[B(HPO4)(OH)2]⁻(aq), trigonal planar, singlet, ligand bound by 1 phosphoryl O, protonated at phosphoryl O; ligand, in any protonation state: phosphate / B3LYP-D4/C-PCM with no outer waters / O–H distance for the bond involving the most positive hydrogen atom: 0.972 Å / zero-point energy (ZPE): 161.0 kJ mol⁻¹ / coordination number of B: 3
SiH3(NMe2) adsorbed on chlorinated rutile TiO2(110), with 2.6 terminal Cl and 2.6 bridging Cl per nm², coverage 0.87 per nm², reacted: split into SiC2H8N (on O) and H (on O), 1 Si-H bond opened / HSE06-D3//r2SCAN+rVV10 (remark: not checked against measurements; electrons probably enter the slab's conduction band, so it's sensitive to the cell and method; depends on the slab's thickness; other products may be lower) / reactive chemisorption energy, gas-phase reference (negative = exothermic): -1.34 eV
gas-phase dissociative ionization e⁻ + ZnMe(hmds) → Zn(hmds)⁺ + CH3 + 2 e⁻, hmds: bis(trimethylsilyl)amido / B2GP-PLYP-D3(BJ)//ωB97X-D3(BJ) (remark: not checked against measurements) / thermochemical onset at 0 K: 10.54 eV
amorphous In-Ga-O with In:Ga = 2:1, O atom (bonded to 2 In and 1 Ga; 2.73 Å from the defect) at an O vacancy holding one H (charge +1; as H on metal; the missing O was bonded to 1 In and 2 Ga; nearest metals Ga at 2.1 Å, Ga at 2.5 Å, In at 3.1 Å, Ga at 3.2 Å and Ga at 3.6 Å) / r2SCAN (remark: such values missed their lab check; a learned potential made the glass) / ¹⁷O quadrupole coupling C_Q (eQV_zz/h): 5.04 MHz / electric field gradient asymmetry parameter: 0.53
HfO2 in No. 14, tensile loading ∥ [010], lateral and shear stresses relaxed, baddeleyite structure, a < b < c, monoclinic angle β = 100° / r2SCAN / d_min(Hf–O) at peak stress (neighbor pairs of the unstrained lattice): 2.07 Å / length of the longest original Hf–O bond at the stress maximum: 2.48 Å / min. O-O distance at max. stress (neighbors defined at zero strain): 2.5 Å / d_max(O–O) at peak stress over the neighbour pairs of the undeformed lattice: 2.68 Å
gas-phase dissociation BMe2(NEt2) → BMe(NEt2) + CH3 / PBE0-D3(BJ)//ωB97X-D3(BJ) (remark: not checked against measurements) / dissociation energy at 0 K: 4.22 eV
gas-phase dissociative ionization e⁻ + GaMe2Ph → GaMePh + CH3⁺ + 2 e⁻ / PBE0-D3(BJ)//ωB97X-D3(BJ) (remark: not checked against measurements) / thermochemical onset at 0 K: 13.17 eV
silanol-terminated SiO2(101) in the α-cristobalite structure, αOH = 4.9 OH/nm² (single silanols only), reaction O-MoCl4* + Si2H6 → O-MoHCl3* + SiH2(SiH3)Cl (ligand swap with a co-reactant; following O-H* + MoCl5 → O-MoCl4* + HCl; the grafted Mo is bonded to one O of the surface), surface cell area 1.63 nm² / HSE06-D3(BJ)//r2SCAN+rVV10 (remark: not checked against measurements) / surface reaction barrier from the adsorbed reactant, E_act: 0.66 eV / transition-state energy relative to the separated reactants: 0.24 eV / activation energy of the reverse reaction starting from the adsorbed products: 0.93 eV / overall energy barrier including desorption (largest rise from any state to a later one): 0.70 eV